r2SCAN run on Sr2ZnS3 (Pnma, orthorhombic), (101) surface plane finished: γ_surf = 0.62 J/m²
r2SCAN run on Er2O2Te (I4/mmm), (103) surface finished: γ_surf = 0.85 J/m²
r2SCAN run on zinc-blende CdSe (F-43m), (211) surface finished: γ_surf = 0.50 J/m²
r2SCAN run on Li2SrBi2 (P4/nmm, tetragonal), (112) surface plane finished: γ_surf = 0.50 J/m²
r2SCAN+rVV10 run on CaAl2Se4 (Cccm), (011) surface finished: γ_surf = 0.31 J/m²
r2SCAN run on Sc3Mo4 (R-3m, rhombohedral), (01-18) surface plane finished: γ_surf = 1.80 J/m²
r2SCAN run on CaAuGa (Pnma, orthorhombic), (101) surface plane finished: γ_surf = 0.74 J/m²
r2SCAN run on SrLaMgTaO6 (Pc, monoclinic), (010) surface plane finished: γ_surf = 1.37 J/m²
r2SCAN+rVV10 run on K2ZnTe2 (Ibam, orthorhombic), (130) surface plane finished: γ_surf = 0.29 J/m²
r2SCAN run on CdSiAsP (Cc, monoclinic), (110) surface plane finished: γ_surf = 0.82 J/m²
r2SCAN+rVV10 run on Nb3AlC2 (P63/mmc), (10-10) surface finished: γ_surf = 2.45 J/m²
r2SCAN run on Ba2Pd2Sn (Fdd2, orthorhombic), (100) surface plane finished: γ_surf = 0.72 J/m²
r2SCAN run on TaSbO4 (P-1, triclinic), (010) surface plane finished: γ_surf = 0.67 J/m²
r2SCAN+rVV10 run on Zn5In2Te8 (I-4m2, tetragonal), (211) surface plane (remark: perhaps lowered by a distortion) finished: γ_surf = 0.51 J/m²
r2SCAN+rVV10 run on cubic Sc2O3 (Ia-3, cubic), (111) surface plane finished: γ_surf = 1.32 J/m²
r2SCAN run on Sr2Nb2O7 (C2/m, monoclinic), (132) surface plane finished: γ_surf = 0.75 J/m²
r2SCAN run on HgGaSbTe (R3m, rhombohedral), (10-11) surface plane finished: γ_surf = 0.42 J/m²
r2SCAN run on Zn3Al2S6 (R3), (11-20) surface finished: γ_surf = 0.61 J/m²
r2SCAN run on Ho4RhTl (F-43m, cubic), (311) surface plane finished: γ_surf = 1.24 J/m²
r2SCAN run on Ga3O3(AsO4) (R3m, rhombohedral), (11-23) surface plane (remark: may be polar) finished: γ_surf = 1.35 J/m²
r2SCAN run on Zn2WO4 (Imm2, orthorhombic), (100) surface plane finished: γ_surf = 0.89 J/m²
r2SCAN+rVV10 run on Li2HgTl (P4/mmm, tetragonal), (101) surface plane finished: γ_surf = 0.74 J/m²
r2SCAN run on CsSbS2 (P21/c, monoclinic), (10-2) surface plane finished: γ_surf = 0.17 J/m²
r2SCAN+rVV10 run on Tl2Cu2SnTe4 (Fmm2, orthorhombic), (110) surface plane finished: γ_surf = 0.33 J/m²
r2SCAN run on Mn6FeRh (P4/mmm, tetragonal), (001) surface plane finished: γ_surf = 2.00 J/m²
r2SCAN+rVV10 run on C36 MgNi2, (10-12) surface plane finished: γ_surf = 2.11 J/m²
r2SCAN run on Ca2Nb2O7 (C2/m, monoclinic), (20-1) surface plane finished: γ_surf = 0.84 J/m²
r2SCAN run on YPd5Al2 (I4/mmm), (100) surface finished: γ_surf = 1.64 J/m²
r2SCAN+rVV10 run on Ag2GaBS4 (I-4, tetragonal), (101) surface plane finished: γ_surf = 0.52 J/m²
r2SCAN+rVV10 run on Ca3ZnAl (Cmcm, orthorhombic), (010) surface plane (remark: perhaps lowered by a distortion) finished: γ_surf = 0.61 J/m²
r2SCAN run on Mg3Zn2Ga3 (Pmmm, orthorhombic), (010) surface plane finished: γ_surf = 0.77 J/m²
r2SCAN+U run on high-temperature clinopyroxene LiCrSi2O6, (22-1) surface plane finished: γ_surf = 1.44 J/m²